Ag3Au in Pmmn, no. 59, (001) surface plane, 5.0 Å film / GGA-PBE (remark: doubtful: the k-mesh, or the interpolation on it, may be too coarse) / electronic density of states near the Fermi level (within about 0.2 eV): 0.270 states/eV per atom
CoNiAl2 in P21 / GGA-PBE / electronic density of states near the Fermi level (within about 0.2 eV): 0.765 states/eV per atom
NbPSe in Immm, no. 71, (001) surface plane, 18.6 Å film / r²SCAN / electronic density of states near the Fermi level (within about 0.2 eV): 0.421 states/eV per atom
Cu, (0001) film, about 8 Å thick / GGA-PBE / electronic density of states near the Fermi level (within about 0.2 eV): 0.359 states/eV per atom
HfSe2 in P63/mmc, no. 194, 2D sheet, 4 layers / LDA (remark: doubtful: the cell may not be fully relaxed) / electronic density of states near the Fermi level (within about 0.2 eV): 0.171 states/eV per atom
Ni2SbAs in P-6m2, (11-20) surface, 11.3 Å film / r²SCAN / electronic density of states near the Fermi level (within about 0.2 eV): 0.560 states/eV per atom
VSc2N3, (10-10)-oriented film, about 8 Å thick ({211} on the underlying cubic axes), with In for the outermost Sc / GGA-PBE / electronic density of states near the Fermi level (within about 0.2 eV): 0.318 states/eV per atom / spin polarisation in the vicinity of the Fermi level: 16.01 % / largest on-site spin moment: 0.846 μ_B
AlAg in P-6m2, no. 187, (11-20) surface plane, 10.2 Å film / MS2 / electronic density of states near the Fermi level (within about 0.2 eV): 0.277 states/eV per atom
ordered Si0.5Ge0.5 in Iba2, no. 45 / GGA-PBE (remark: doubtful) / electronic density of states near the Fermi level (within about 0.2 eV): 0.133 states/eV per atom
Sn4Cu3Au in P-3m1, no. 164 / PBE+D3(BJ) / electronic density of states near the Fermi level (within about 0.2 eV): 0.348 states/eV per atom
Ti2O, (10-10)-oriented film, about 10 Å thick, with Ge for the outermost Ti / PW91 / electronic density of states near the Fermi level (within about 0.2 eV): 0.519 states/eV per atom
AlCuAg in P3m1, no. 156, (11-20) surface plane, 5.6 Å film / GGA-PBEsol / electronic density of states near the Fermi level (within about 0.2 eV): 0.385 states/eV per atom
InNi2La2 in P4/mbm, no. 127, (100) surface plane, 3.8 Å film / r²SCAN (remark: doubtful) / electronic density of states near the Fermi level (within about 0.2 eV): 0.677 states/eV per atom
Ga2In2K in I4/mmm, no. 139, (100) surface plane, 6.9 Å film / r²SCAN (remark: doubtful) / electronic density of states near the Fermi level (within about 0.2 eV): 0.436 states/eV per atom
NbMo2 in Fmmm, (100) surface, 8.0 Å film / GGA-PBEsol / electronic density of states near the Fermi level (within about 0.2 eV): 1.062 states/eV per atom
zinc-blende FeN, (110) surface plane, 9.0 Å film / GGA-PBE / electronic density of states near the Fermi level (within about 0.2 eV): 0.673 states/eV per atom
ordered PtGe0.5Si0.5 in Pmc21, no. 26 / GGA-PBEsol / electronic density of states near the Fermi level (within about 0.2 eV): 0.232 states/eV per atom
PdSi in P213, no. 198, (001) surface plane, 7.3 Å film / GGA-PBE / electronic density of states near the Fermi level (within about 0.2 eV): 0.339 states/eV per atom
SnFe3 in Fm-3m, no. 225 / LDA / electronic density of states near the Fermi level (within about 0.2 eV): 0.877 states/eV per atom / average Fermi velocity: 3.252 10⁵ m/s / spin polarisation in the vicinity of the Fermi level: -32.82 % / largest on-site spin moment: 2.562 μ_B; vs lab value: SnFe3 (D0_19, P63/mmc): ordered moment = 2.27 μB (for Fe, 77 K)
Ag2Mg in Cmcm, no. 63, (001) surface plane, 4.8 Å film / r²SCAN / electronic density of states near the Fermi level (within about 0.2 eV): 0.401 states/eV per atom
NiPdCoMn in Pmm2, no. 25, (110) surface plane, 6.4 Å film / revPBE / electronic density of states near the Fermi level (within about 0.2 eV): 0.886 states/eV per atom / spin polarisation in the vicinity of the Fermi level: -67.18 % / largest on-site spin moment: 3.984 μ_B
Ni3Hf in P63/mmc, no. 194, (0001) surface plane, 12.9 Å film / GGA-PBEsol (remark: doubtful) / electronic density of states near the Fermi level (within about 0.2 eV): 0.370 states/eV per atom
CoAuAs2 in P-3m1, no. 164, (11-20) surface plane, 3.8 Å film / r²SCAN / electronic density of states near the Fermi level (within about 0.2 eV): 0.499 states/eV per atom
W2VSi6 in Fmmm, no. 69 / GGA-PBE / electronic density of states near the Fermi level (within about 0.2 eV): 0.321 states/eV per atom